{"formula": "Zn(C₂H₅)F adsorbed on the Mo(110) surface", "xc": "r2SCAN+rVV10//rev-vdW-DF2", "remark": "the same calculation in rev-vdW-DF2 missed its lab check on binding energies; some starts fell apart, so it may be short-lived", "adsorption Gibbs free energy ΔG_ads(T, p) at T = 200 °C and p = 10 Pa, harmonic approximation [eV]": -0.94, "adsorption Gibbs free energy ΔG_ads(T, p) at T = 300 °C and p = 10 Pa, harmonic approximation [eV]": -0.67, "adsorption Gibbs free energy ΔG_ads(T, p) at T = 400 °C and p = 10 Pa, harmonic approximation [eV]": -0.41}
{"formula": "SiCl₃I adsorbed on the Si-terminated (101̄1) surface of hexagonal MoSi₂", "xc": "optB88-vdW//rev-vdW-DF2", "remark": "the same calculation in rev-vdW-DF2 missed its lab check on binding energies", "adsorption Gibbs free energy ΔG_ads(T, p) at T = 200 °C and p = 10 Pa, harmonic approximation [eV]": 0.63, "adsorption Gibbs free energy ΔG_ads(T, p) at T = 300 °C and p = 10 Pa, harmonic approximation [eV]": 0.88, "adsorption Gibbs free energy ΔG_ads(T, p) at T = 400 °C and p = 10 Pa, harmonic approximation [eV]": 1.13}
{"formula": "BH3 adsorbed on Ru(10-15)", "xc": "optB88-vdW//rev-vdW-DF2", "remark": "the same calculation in rev-vdW-DF2 missed its lab check on binding energies", "adsorption Gibbs free energy ΔG_ads(T, p) at T = 200 °C and p = 10 Pa, harmonic approximation [eV]": -1.54, "adsorption Gibbs free energy ΔG_ads(T, p) at T = 300 °C and p = 10 Pa, harmonic approximation [eV]": -1.30, "adsorption Gibbs free energy ΔG_ads(T, p) at T = 400 °C and p = 10 Pa, harmonic approximation [eV]": -1.05}
{"formula": "Ti(N(CH3)2)3Cp adsorbed on Si-terminated C54-TiSi2(111)", "xc": "rev-vdW-DF2", "remark": "this method missed its lab check on binding energies", "adsorption Gibbs free energy ΔG_ads(T, p) at T = 200 °C and p = 10 Pa, harmonic approximation [eV]": 0.43, "adsorption Gibbs free energy ΔG_ads(T, p) at T = 300 °C and p = 10 Pa, harmonic approximation [eV]": 0.76, "adsorption Gibbs free energy ΔG_ads(T, p) at T = 400 °C and p = 10 Pa, harmonic approximation [eV]": 1.08}
{"formula": "BH₂OC(CH₃)(CHC(CH₃)(O)) on Ir(211)", "xc": "r2SCAN+rVV10//rev-vdW-DF2", "remark": "the same calculation in rev-vdW-DF2 missed its lab check on binding energies; a bond is so stretched that an adsorbate may be little more than its pieces; some starts fell apart, so it may be short-lived", "adsorption Gibbs free energy ΔG_ads(T, p) at T = 200 °C and p = 10 Pa, harmonic approximation [eV]": -1.92, "adsorption Gibbs free energy ΔG_ads(T, p) at T = 300 °C and p = 10 Pa, harmonic approximation [eV]": -1.63, "adsorption Gibbs free energy ΔG_ads(T, p) at T = 400 °C and p = 10 Pa, harmonic approximation [eV]": -1.34}
{"formula": "Al(N(CH3)2)2(iPr-amd) adsorbed on Al/Ni-terminated NiAl(110)", "case": "iPr-amd: N,N'-diisopropylacetamidinate", "xc": "r2SCAN+rVV10//rev-vdW-DF2", "remark": "the same calculation in rev-vdW-DF2 missed its lab check on binding energies", "adsorption Gibbs free energy ΔG_ads(T, p) at T = 200 °C and p = 10 Pa, harmonic approximation [eV]": -0.30, "adsorption Gibbs free energy ΔG_ads(T, p) at T = 300 °C and p = 10 Pa, harmonic approximation [eV]": 0.07, "adsorption Gibbs free energy ΔG_ads(T, p) at T = 400 °C and p = 10 Pa, harmonic approximation [eV]": 0.44}
{"formula": "W(C6H6)2 adsorbed on W(110)", "xc": "r2SCAN+rVV10//rev-vdW-DF2", "remark": "the same calculation in rev-vdW-DF2 missed its lab check on binding energies", "adsorption Gibbs free energy ΔG_ads(T, p) at T = 200 °C and p = 10 Pa, harmonic approximation [eV]": -1.10, "adsorption Gibbs free energy ΔG_ads(T, p) at T = 300 °C and p = 10 Pa, harmonic approximation [eV]": -0.86, "adsorption Gibbs free energy ΔG_ads(T, p) at T = 400 °C and p = 10 Pa, harmonic approximation [eV]": -0.61}
{"formula": "cyclo[C(CH2CH3)CH2CH2CH2CH] adsorbed on Rh(111)", "xc": "r2SCAN+rVV10//rev-vdW-DF2", "remark": "the same calculation in rev-vdW-DF2 missed its lab check on binding energies; the slab's lower magnetic state isn't used", "adsorption Gibbs free energy ΔG_ads(T, p) at T = 200 °C and p = 10 Pa, harmonic approximation [eV]": -0.52, "adsorption Gibbs free energy ΔG_ads(T, p) at T = 300 °C and p = 10 Pa, harmonic approximation [eV]": -0.23, "adsorption Gibbs free energy ΔG_ads(T, p) at T = 400 °C and p = 10 Pa, harmonic approximation [eV]": 0.05}
{"formula": "C2H2 adsorbed on Al/Rh-terminated RhAl(110)", "xc": "r2SCAN+rVV10//rev-vdW-DF2", "remark": "the same calculation in rev-vdW-DF2 missed its lab check on binding energies", "adsorption Gibbs free energy ΔG_ads(T, p) at T = 200 °C and p = 10 Pa, harmonic approximation [eV]": -1.41, "adsorption Gibbs free energy ΔG_ads(T, p) at T = 300 °C and p = 10 Pa, harmonic approximation [eV]": -1.15, "adsorption Gibbs free energy ΔG_ads(T, p) at T = 400 °C and p = 10 Pa, harmonic approximation [eV]": -0.90}
{"formula": "SiH3OC(CH3)(CHC(CH3)(O)) adsorbed on Co/Si-terminated CoSi2(110)", "xc": "r2SCAN+rVV10//rev-vdW-DF2", "remark": "the same calculation in rev-vdW-DF2 missed its lab check on binding energies; a lower, chelated state may have been missed; some starts fell apart, so it may be short-lived", "adsorption Gibbs free energy ΔG_ads(T, p) at T = 200 °C and p = 10 Pa, harmonic approximation [eV]": -0.54, "adsorption Gibbs free energy ΔG_ads(T, p) at T = 300 °C and p = 10 Pa, harmonic approximation [eV]": -0.23, "adsorption Gibbs free energy ΔG_ads(T, p) at T = 400 °C and p = 10 Pa, harmonic approximation [eV]": 0.08}
{"formula": "CoCp(CO)2 adsorbed on Co(0001)", "xc": "optB88-vdW//rev-vdW-DF2", "remark": "the same calculation in rev-vdW-DF2 missed its lab check on binding energies", "adsorption Gibbs free energy ΔG_ads(T, p) at T = 200 °C and p = 10 Pa, harmonic approximation [eV]": -1.02, "adsorption Gibbs free energy ΔG_ads(T, p) at T = 300 °C and p = 10 Pa, harmonic approximation [eV]": -0.71, "adsorption Gibbs free energy ΔG_ads(T, p) at T = 400 °C and p = 10 Pa, harmonic approximation [eV]": -0.42}
{"formula": "cyclo[CH(CH3)CH2CH2CH2CH2] adsorbed on Al/Sc-terminated Al3Sc(111)", "xc": "optB88-vdW//rev-vdW-DF2", "remark": "the same calculation in rev-vdW-DF2 missed its lab check on binding energies", "adsorption Gibbs free energy ΔG_ads(T, p) at T = 200 °C and p = 10 Pa, harmonic approximation [eV]": 0.55, "adsorption Gibbs free energy ΔG_ads(T, p) at T = 300 °C and p = 10 Pa, harmonic approximation [eV]": 0.79, "adsorption Gibbs free energy ΔG_ads(T, p) at T = 400 °C and p = 10 Pa, harmonic approximation [eV]": 1.03}
{"formula": "AlBr adsorbed on Al-terminated γ-TiAl(110)", "xc": "optB88-vdW//rev-vdW-DF2", "remark": "the same calculation in rev-vdW-DF2 missed its lab check on binding energies", "adsorption Gibbs free energy ΔG_ads(T, p) at T = 200 °C and p = 10 Pa, harmonic approximation [eV]": -1.09, "adsorption Gibbs free energy ΔG_ads(T, p) at T = 300 °C and p = 10 Pa, harmonic approximation [eV]": -0.85, "adsorption Gibbs free energy ΔG_ads(T, p) at T = 400 °C and p = 10 Pa, harmonic approximation [eV]": -0.62}
{"formula": "CO₂ adsorbed on the Cu(111) surface", "xc": "r2SCAN+rVV10//rev-vdW-DF2", "remark": "the same calculation in rev-vdW-DF2 missed its lab check on binding energies", "adsorption Gibbs free energy ΔG_ads(T, p) at T = 200 °C and p = 10 Pa, harmonic approximation [eV]": 0.73, "adsorption Gibbs free energy ΔG_ads(T, p) at T = 300 °C and p = 10 Pa, harmonic approximation [eV]": 0.92, "adsorption Gibbs free energy ΔG_ads(T, p) at T = 400 °C and p = 10 Pa, harmonic approximation [eV]": 1.10}
{"formula": "MoCl₅ bound to the (001) face of β-Mo₂N terminated by both molybdenum and nitrogen", "xc": "optB88-vdW//rev-vdW-DF2", "remark": "the same calculation in rev-vdW-DF2 missed its lab check on binding energies", "adsorption Gibbs free energy ΔG_ads(T, p) at T = 200 °C and p = 10 Pa, harmonic approximation [eV]": -5.18, "adsorption Gibbs free energy ΔG_ads(T, p) at T = 300 °C and p = 10 Pa, harmonic approximation [eV]": -4.88, "adsorption Gibbs free energy ΔG_ads(T, p) at T = 400 °C and p = 10 Pa, harmonic approximation [eV]": -4.57}
{"formula": "chd adsorbed on Si-terminated tetragonal WSi2(112)", "case": "chd: 1,3-cyclohexadiene", "xc": "RPBE//rev-vdW-DF2", "remark": "the same calculation in rev-vdW-DF2 missed its lab check on binding energies", "adsorption Gibbs free energy ΔG_ads(T, p) at T = 200 °C and p = 10 Pa, harmonic approximation [eV]": 0.45, "adsorption Gibbs free energy ΔG_ads(T, p) at T = 300 °C and p = 10 Pa, harmonic approximation [eV]": 0.73, "adsorption Gibbs free energy ΔG_ads(T, p) at T = 400 °C and p = 10 Pa, harmonic approximation [eV]": 1.02}
{"formula": "CH₃CH₂CH₂CH₃ adsorbed on the Al-terminated θ-CuAl₂(001) surface", "xc": "rev-vdW-DF2", "remark": "this method missed its lab check on binding energies", "adsorption Gibbs free energy ΔG_ads(T, p) at T = 200 °C and p = 10 Pa, harmonic approximation [eV]": 0.75, "adsorption Gibbs free energy ΔG_ads(T, p) at T = 300 °C and p = 10 Pa, harmonic approximation [eV]": 0.97, "adsorption Gibbs free energy ΔG_ads(T, p) at T = 400 °C and p = 10 Pa, harmonic approximation [eV]": 1.19}
{"formula": "MoI₄/Mo₃Si(110) (Si-terminated)", "xc": "RPBE//rev-vdW-DF2", "remark": "the same calculation in rev-vdW-DF2 missed its lab check on binding energies", "adsorption Gibbs free energy ΔG_ads(T, p) at T = 200 °C and p = 10 Pa, harmonic approximation [eV]": -0.53, "adsorption Gibbs free energy ΔG_ads(T, p) at T = 300 °C and p = 10 Pa, harmonic approximation [eV]": -0.22, "adsorption Gibbs free energy ΔG_ads(T, p) at T = 400 °C and p = 10 Pa, harmonic approximation [eV]": 0.07}